crystal; space group; theory; result
hexagonal Ga3TiZr5; P63/mcm; r²SCAN; "per-atom electron population of the occupied Ga(4p) states 2.5; Ga 4p-band center vs. EF (occupied states) -2.17 eV"
tetragonal Bi2In3Mg; I41/amd; r²SCAN+rVV10; "per-atom electron population of the occupied In(5s) states 1.5; In 5s-band center vs. EF (occupied states) -4.80 eV; per-atom electron population of the occupied In(5p) states 1.8; per-atom electron population of the occupied Bi(6s) states 1.8; Bi 6s-band center vs. EF (occupied states) -10.88 eV; per-atom electron population of the occupied Bi(6p) states 3.4"
monoclinic CaCu11Ni; C2/m; r²SCAN; "per-atom electron population of the occupied Ni(3d) states 9.0; Ni 3d-band center vs. EF (occupied states) -1.56 eV; per-atom electron population of the occupied Cu(3d) states 9.8; Cu 3d-band center vs. EF (occupied states) -3.01 eV"
monoclinic Ag2K2Se4Te; C2/m; r²SCAN+rVV10; "per-atom electron population of the occupied K(3p) states 6.0; K 3p-band center vs. EF (occupied states) -14.19 eV; per-atom electron population of the occupied Ag(4d) states 9.8; Ag 4d-band center vs. EF (occupied states) -3.86 eV; per-atom electron population of the occupied Te(5s) states 2.0; Te 5s-band center vs. EF (occupied states) -11.90 eV"
monoclinic MnSbSe; P21/c; r²SCAN; "per-atom electron population of the occupied Mn(3d) states 5.4; Mn 3d-band center vs. EF (occupied states) -3.71 eV; per-atom electron population of the occupied Sb(5s) states 1.8; Sb 5s-band center vs. EF (occupied states) -9.34 eV; per-atom electron population of the occupied Sb(5p) states 3.4; Sb 5p-band center vs. EF (occupied states) -3.08 eV"
LaAgOTe; P4/nmm; r²SCAN; "per-atom electron population of the occupied O(2p) states 4.7; oxygen 2p band centre (filled states only, valence band top at zero) -3.63 eV; per-atom electron population of the occupied Te(5s) states 1.8; tellurium 5s band centre (filled states only, valence band top at zero) -11.10 eV; per-atom electron population of the occupied Te(5p) states 4.8; tellurium 5p band centre (filled states only, valence band top at zero) -2.45 eV"
orthorhombic Al5Co6Zn; Cmmm; r²SCAN; "per-atom electron population of the occupied Co(3d) states 8.1; Co 3d-band center vs. EF (occupied states) -1.83 eV; per-atom electron population of the occupied Zn(3d) states 9.9; Zn 3d-band center vs. EF (occupied states) -7.35 eV; per-atom electron population of the occupied Al(3p) states 2.4; Al 3p-band center vs. EF (occupied states) -4.34 eV"
RbBaFe2Cl8; C2/m; r²SCAN+U+rVV10; "per-atom electron population of the occupied Cl(3p) states 5.7; Cl 3p-band center vs. EF (occupied states) -3.04 eV"
tetragonal Ge4NbNi2Zr; P4mm; r²SCAN; "per-atom electron population of the occupied Ge(4s) states 1.3; Ge 4s-band center vs. EF (occupied states) -9.13 eV; per-atom electron population of the occupied Ge(4p) states 2.9; Ge 4p-band center vs. EF (occupied states) -3.61 eV"
Sc2NS; P63/mmc; r²SCAN; "per-atom electron population of the occupied Sc(3d) states 1.6; Sc 3d-band center vs. EF (occupied states) -3.42 eV; per-atom electron population of the occupied N(2p) states 4.3; N 2p-band center vs. EF (occupied states) -4.24 eV; per-atom electron population of the occupied S(3p) states 4.8; S 3p-band center vs. EF (occupied states) -4.81 eV"
tetragonal Hf2Pd; I4/mmm; r²SCAN; "per-atom electron population of the occupied Hf(5d) states 3.0; Hf 5d-band center vs. EF (occupied states) -1.87 eV; per-atom electron population of the occupied Pd(4d) states 9.2; Pd 4d-band center vs. EF (occupied states) -3.92 eV"
sodalite-type Al3BrGe3Li4O12; -; r²SCAN; "per-atom electron population of the occupied Al(3p) states 0.7; aluminum 3p band centre (filled states only, valence band top at zero) -3.41 eV; per-atom electron population of the occupied Ge(4s) states 0.5; germanium 4s band centre (filled states only, valence band top at zero) -7.20 eV; per-atom electron population of the occupied Ge(4p) states 1.0; germanium 4p band centre (filled states only, valence band top at zero) -4.18 eV"